First-principles data

crystal, symmetry, theory, structural energy difference relative to the R3m form [meV per atom]
2H-silicon carbide, P63mc, GFN1-xTB (tight binding), 25.82